Simulation summary

Q: What does ωB97M-V//r²SCAN+rVV10 give for H2O adsorbed on a full inhibitor layer of methanesulfonic acid (bound by MeSO3H + NH2* → CH3SO3* + NH3; 3.4 per nm²) on amorphous Si3N4 with 4.3 NH2 and 4.3 NH per nm² (1.16 nm² cell) (remark: r2SCAN+rVV10 missed its lab check on layers' densities and losses; one patch of a glass that a learned potential made; the slab has a lower form)?
A: The ΔE_ads for the molecularly adsorbed state (negative = stable) is -0.61 eV.